Computed values

Task: estimate the Boltzmann transport at a constant relaxation time (r2SCAN's bands fitted to HSE06's, with spin-orbit coupling) result for Ba3Ge4As6 (C2/m) (temperature: 300, bands: hse06, doping: 19).
Answer: Seebeck coefficient with 10¹⁹ holes per cm³ at 300 K from the bands alone 238 μV/K, conductivity mass with 10¹⁹ holes per cm³ at 300 K 0.42 mₑ, complexity factor with 10¹⁹ holes per cm³ at 300 K 1.8, peak power factor with holes at 300 K for 10 fs 4.5 μW/(cm K²), peak power factor with holes at 300 K for 10 fs along the best axis 8.8 μW/(cm K²) and ratio of the best axis's peak power factor with holes at 300 K to the worst axis's at that doping 6.7

Q: What does Boltzmann transport at a constant relaxation time (r2SCAN's bands fitted to HSE06's, with spin-orbit coupling) give for Mg5ZnSb4 (P3m1, no. 156) (temperature: 300, bands: hse06, doping: 19)?
A: The Seebeck coefficient with 10¹⁹ holes per cm³ at 300 K from the bands alone is 205 μV/K, the conductivity mass with 10¹⁹ holes per cm³ at 300 K is 0.40 mₑ, the complexity factor with 10¹⁹ holes per cm³ at 300 K is 1.3, the peak power factor with holes at 300 K for 10 fs is 4.0 μW/(cm K²), the peak power factor with holes at 300 K for 10 fs along the best axis is 5.7 μW/(cm K²) and the ratio of the best axis's peak power factor with holes at 300 K to the worst axis's at that doping is 2.2.